First-principles data

Formula  Case  Method  Remark  ¹⁷O quadrupolar coupling constant C_Q [MHz]
amorphous InGaZnO4 of low density (4.75 g/cm³)  O atom (bonded to 1 In, 1 Ga and 1 Zn; 3.68 Å from the defect) at interstitial H (charge -1; as H on metal; nearest metals Zn at 1.7 Å, In at 2.2 Å, In at 2.2 Å, Ga at 2.9 Å and In at 3.3 Å)  HSE06 on r2SCAN geometries  such values missed their lab check; a learned potential made the glass; usually not the lowest form at this charge; includes a lasting rearrangement of the glass  5.96